Task: estimate the transition-state theory on r2SCAN+rVV10 result for the reaction O-H* + AsH3 → O-AsH2* + H2 on a-SiO2 with an OH site density of 4.1 sites/nm² (1.45 nm² supercell, gas pressure 10 Pa) (remark: this method missed its lab check on sticking probabilities; one patch of a glass that a learned potential made; the slab has a lower form; with estimated vibrations).
Answer: Arrhenius activation energy of the reaction from the adsorbed state (250 °C) 2.70 eV, log10 of the prefactor of the reaction from the adsorbed state in s⁻¹ (250 °C) 12.0, log10 of the rate constant of the reaction from the adsorbed state in s⁻¹ (250 °C) -14.0, log10 of the reverse rate constant in s⁻¹ (250 °C) -6.0 and log10 of the reaction probability per collision (250 °C) -25.7

Task: estimate the transition-state theory on optB88-vdW//r2SCAN+rVV10 result for the reaction [C4H10O3Si]H* + MoO2Cl2 → [C4H10O3Si]MoO2Cl* + HCl at a full inhibitor layer of butyltrihydroxysilane (bound by Si(nBu)(OH)3 + NH2* → SiC4H11O3* + NH3; 3.4 per nm²) on a-Si3N4 surface bearing 4.3 NH2 groups and 4.3 NH groups per nm² (1.16 nm² supercell, gas pressure 10 Pa) (remark: not checked against measurements; an unconfirmed saddle; its edge-sharing tetrahedra may be unusually reactive; one patch of a glass that a learned potential made; the slab has a lower form; with estimated vibrations).
Answer: Arrhenius activation energy of the reaction from the adsorbed state (400 °C) 0.60 eV, log10 of the rate constant of the reaction from the adsorbed state in s⁻¹ (400 °C) 8.7 and log10 of the reaction probability per collision (400 °C) -4.9